formula & symmetry & system & theory & remark & result \\
\hline
Li5AgCu & Imm2 & - & r2SCAN+D3(BJ) & - & density of states within about 0.4 eV of the Fermi level 0.331 states/eV per atom \\
CoAgCu5 & I4mm & neutral Cu vacancy (site 5 of 5), 35-atom cell & r2SCAN & doubtful: the cells may be in different spin or electronic states, so their differences needn't come from the stated change & density of states within about 0.4 eV of the Fermi level 0.379 states/eV per atom; spin polarisation near the Fermi level -30.17 %; net spin moment of the cell 9.428 μB; largest spin moment on one atom 1.941 μB \\
SrMg$_{2}$Cu$_{2}$Sn$_{2}$ & R$\bar{3}$m & Ag incorporated on the Mg sublattice (Ag$_{Mg}$), substituted fraction x = 1/8 & LDA & - & density of states within about 0.4 eV of the Fermi level 0.234 states/eV per atom \\
cobalt dioxide (CoO$_{2}$) & - & Ru incorporated on the Co sublattice (Ru$_{Co}$) in a sheet, substituted fraction x = 1/12 & BEEF-vdW & - & density of states within about 0.4 eV of the Fermi level 0.787 states/eV per atom; spin polarisation near the Fermi level -48.85 %; net spin moment of the cell 11.18 μB; largest spin moment on one atom 1.316 μB \\
TaCo$_{2}$ & Fd$\bar{3}$m & - & LDA & - & density of states within about 0.4 eV of the Fermi level 1.417 states/eV per atom; spin polarisation near the Fermi level -6.70 %; largest spin moment on one atom 0.232 μB \\
Ag$_{5}$Al$_{7}$ & P2/m & - & r2SCAN & - & density of states within about 0.4 eV of the Fermi level 0.325 states/eV per atom \\
VWTa2S8 & #25 & chlorine replacing sulfur (Cl_S) (next to 1 Ta and 2 V), site fraction 1/16 & rVV10 & - & density of states within about 0.4 eV of the Fermi level 0.521 states/eV per atom; net spin moment of the cell 0.000 μB; largest spin moment on one atom 0.000 μB \\
Mn$_{2}$Ni$_{5}$Si & Pbam & - & HSE06 & - & density of states within about 0.4 eV of the Fermi level 0.206 states/eV per atom; spin polarisation near the Fermi level 12.34 %; largest spin moment on one atom 3.977 μB \\
Mo2Co2Ni3Si8 & R3m & As substituting for Si (site 6 of 8), 1 in 24 & PBEsol & - & density of states within about 0.4 eV of the Fermi level 0.460 states/eV per atom \\
Ba$_{2}$Mg$_{3}$Zn & R$\bar{3}$m & - & AM05 & - & density of states within about 0.4 eV of the Fermi level 0.881 states/eV per atom \\
PbTe3 & P4/nmm & Se substituting for Te (next to 6 Te), 1 in 24 & r2SCAN+rVV10+SOC & - & density of states within about 0.4 eV of the Fermi level 0.427 states/eV per atom \\
Ta5VC3 & P3m1 & - & HSE06 & - & density of states within about 0.4 eV of the Fermi level 0.240 states/eV per atom \\
Sc$_{8}$As$_{3}$Te$_{4}$S & R$\bar{3}$m & neutral Sc vacancy (V$_{Sc}$) (next to 3 As and 3 Te), 32 atoms/cell & r2SCAN+SOC & - & density of states within about 0.4 eV of the Fermi level 0.415 states/eV per atom \\
MgPt$_{3}$ & Cmmm & Li incorporated on the Mg sublattice (Li$_{Mg}$), substituted fraction x = 1/8 & r2SCAN+rVV10 & - & density of states within about 0.4 eV of the Fermi level 0.635 states/eV per atom \\
HfZrN & P3m1 & F incorporated on the N sublattice (F$_{N}$), substituted fraction x = 1/9 & PBEsol & - & density of states within about 0.4 eV of the Fermi level 0.700 states/eV per atom \\
Ti$_{2}$IrRhCo$_{2}$Al$_{2}$ & P$\bar{4}$m2 & Fe incorporated on the Co sublattice (Fe$_{Co}$) (site 1 of 2), substituted fraction x = 1/8 & PBEsol & - & density of states within about 0.4 eV of the Fermi level 0.536 states/eV per atom; spin polarisation near the Fermi level 35.46 %; net spin moment of the cell 6.627 μB; largest spin moment on one atom 0.862 μB \\